Within MACE-MPA-0 (machine-learned potential), In₃Al₃Co₄Mn₂ (space group #139) is found to have a C44 of 87.70 GPa, a Poisson's ratio ν_H in the Hill approximation of 0.318, a longitudinal wave speed c_L in a polycrystal of 5.190 km s⁻¹, a S-wave velocity of the polycrystalline material of 2.679 km s⁻¹ and a Debye temperature from elastic constants of 368.8 K.

Hg₂CdZn₃Se₄Te₂ (space group #8) was studied in M06, where its theoretical band gap E_g equals 0.55 eV.